{"formula": "hydroxylated bixbyite In2O3(111), with 3.4 bridging OH per nm²", "case": "surface O atom (bonded to 4 In; 2.2 Å below the surface's top heavy atom; one of 3 alike)", "xc": "r2SCAN+rVV10", "shortest bond length O-In [Å]": 2.07, "longest bond length O-In [Å]": 2.33}